Calculated properties

Q: What does r2SCAN+U give for a (111)-oriented surface of CuK3O3 (P-1, No. 2)?
A: The surface energy is 0.3 J/m².